r2SCAN run on Zr2AuN in #63, (130) surface plane finished: vacuum work function = 3.5 eV
r2SCAN run on CsTlLa2Th2Ti2O12 in P4mm finished: B_0 = 78 GPa
r²SCAN+U run on Y2WMoO6 in #14 finished: ΔE_f = -2.9 eV atom⁻¹
r²SCAN+U run on Cu3Ge2Nb2O12 in #201, (111) surface plane finished: specific surface energy = 1.5 J m⁻²